When the francium rubidium silver arsenide FrRb2Ag3As2 [R-3m] is calculated with MS0, the CBM effective mass is 0.32 m₀.
We ran HLE17 on Cu2InAlOSe3 [P1] and found that its CBM effective mass is 0.16 m₀.
We ran GGA-PBEsol on the francium lanthanum indium iodide Fr2LaInI6 [Fm-3m] (remark: doubtful) and found that its CBM effective mass is 1.78 m₀.
We ran GGA-PBEsol on LuInSi2O7 [C2] and found that its CBM effective mass is 0.44 m₀.